Crystal & Symmetry & System & Theory & Remark & Result \\
\hline
Ta5WMn4 & P4/mmm & - & HSE06 & - & lowest optical phonon at the zone centre (negative if imaginary) 57.51 cm⁻¹ \\
Nb$_2$CSe$_2$ & R$\bar{3}$m, No. 166 & biaxially strained by -1% in the (0001) plane & rev-vdW-DF2 & - & volume 17 Å³ per atom \\
Sc$_2$Rh$_4$Au$_2$B & I4/mmm, No. 139 & - & MS0 & doubtful: it includes the strain energy of another functional's geometry & formation energy -0.8 eV per atom \\
C$_3$H$_5$N$_3$O$_8$ & Cmc2$_1$, No. 36 & biaxially strained by -1.5% in the (001) plane & revPBE0 & - & theoretical smallest direct gap 6.434 eV \\
Zr$_2$Mo$_2$C$_3$N & R$\bar{3}$m, No. 166 & - & SCAN+rVV10 & - & density of states within about 0.2 eV of the Fermi level 0.353 states/eV per atom \\
PbSnSTe & P2$_1$/m, No. 11 & - & r2SCAN & - & formation energy -0.4 eV per atom \\
GdCuO$_3$ & R$\bar{3}$c, No. 167 & - & SevenNet-0 (machine-learned potential) & - & formation energy -2.0 eV per atom \\
MnFe2Pt2Co5 & P4mm & - & PBEsol & - & magnetic moment 1.7 μB per atom \\
TiNbPd$_8$ & P4/m, No. 83 & at p = 2 GPa & optPBE-vdW & - & density of states within about 0.2 eV of the Fermi level 0.883 states/eV per atom \\
Mo2Ir3Co3 & P-6m2 & - & r2SCAN & - & formation energy -0.2 eV per atom \\
GaIn$_3$N$_2$Sb$_2$ & Pm, No. 6 & +1.2% [001] uniaxial strain & PBEsol & doubtful: the average over energy may be far from the value at the Fermi level itself, and can even change the other way & density of states within about 0.2 eV of the Fermi level 0.296 states/eV per atom \\
ilmenite-type zinc metastannate & - & -1% [0001] uniaxial strain & rigid-ion Morse (force field) & - & volume 11 Å³ per atom \\
Mo$_3$Ru$_4$Zn & R$\bar{3}$m, No. 166 & - & optB86b-vdW & - & density of states within about 0.2 eV of the Fermi level 1.095 states/eV per atom \\
CrIr$_2$Ni$_9$ & P4/mmm, No. 123 & fixed CrFe$_2$Ni$_9$ cell & r2SCAN & - & elastic constant C13 227.8 GPa; elastic constant C33 375.2 GPa; elastic constant C44 165.8 GPa; largest spin moment on one atom 2.656 μB; Poisson's ratio (Hill average) 0.310; longitudinal speed of sound in a polycrystal 5.949 km/s \\
BiAsSe$_2$Te & R$\bar{3}$m, No. 166 & fixed BiSbSe$_2$Te cell & LDA & - & theoretical smallest direct gap 0.343 eV \\
Nb$_2$Ti$_4$Ta$_3$ & P$\bar{3}$m1, No. 164 & - & SevenNet-l3i5 (machine-learned potential) & - & volume 18 Å³ per atom \\
Zr$_2$S$_2$SeTe & P2$_1$/m, No. 11 & - & PBEsol & - & mean distance from the Zr site to its 6 nearest neighbours 2.666 Å \\
In$_2$Ga$_3$As$_2$P$_3$ & Imm2, No. 44 & - & r2SCAN & - & density 4.854 g/cm³; mean distance to the nearest neighbour 2.442 Å; lattice constant a 4.029 Å; lattice constant b 4.029 Å; lattice constant c 28.73 Å; mean distance from the P site to its 4 nearest neighbours 2.445 Å \\
CsMoSO$_6$ & P312, No. 149 & - & PET-OMat-S (machine-learned potential) & - & volume 16 Å³ per atom \\
Sn$_3$S & Pmm2, No. 25 & biaxially strained by +3% in the (001) plane & HSE06 & doubtful: the k-mesh, or the interpolation on it, may be too coarse & density of states within about 0.2 eV of the Fermi level 0.299 states/eV per atom; mean Fermi velocity 9.743 10⁵ m/s \\
Fe$_2$IrZn & Cmmm, No. 65 & spin-parallel state & LDA & - & volume 12 Å³ per atom \\
RhSn$_2$ & Cmce, No. 64 & +1% [100] uniaxial strain & PBEsol & - & energy relative to the unstrained cell 0.874 meV/atom; uniaxial stress, positive in tension 1.435 GPa \\
Y$_4$In$_2$O & P2$_1$/m, No. 11 & biaxially strained by -1% in the (001) plane & vdW-DF2 & - & density of states within about 0.4 eV of the Fermi level 0.725 states/eV per atom \\
Be3Zn3S4Te2 & P3m1 & -0.75% biaxial strain in the (0001) plane & HSE06 & - & lattice constant a 3.794 Å; lattice constant c 18.82 Å; density 4.296 g/cm³; mean distance to the nearest neighbour 2.247 Å; shortest distance from Zn to its first shell of neighbours 2.337 Å; longest distance from Zn to its first shell of neighbours 2.637 Å \\
Cu2SnTe3 & Imm2 & at 3 GPa & PBEsol & - & density of states within about 0.2 eV of the Fermi level 0.126 states/eV per atom \\
NaBrF$_6$ & R$\bar{3}$m, No. 166 & - & AM05 & - & volume 15 Å³ per atom \\
Ba$_2$LiIn$_7$ & P$\bar{4}$m2, No. 115 & - & MS0 & - & theoretical band gap 0.0 eV \\
Rh2In2Sn & P-3m1 & - & HISS & - & bulk modulus 147 GPa \\
Li$_3$CuI$_4$ & Amm2, No. 38 & - & PBEsol & - & formation energy -1.1 eV per atom \\
CsKTeSe & P3m1 & on the lattice of CsRbTeSe & sX-LDA & - & theoretical smallest direct gap 1.559 eV \\
TiCo$_2$Si$_6$ & P$\bar{3}$m1, No. 164 & - & PET-OMat-S (machine-learned potential) & - & formation energy -0.4 eV per atom \\
MgGa$_2$Te$_4$ & Ama2, No. 40 & - & PET-OMat-S (machine-learned potential) & - & formation energy -0.5 eV per atom \\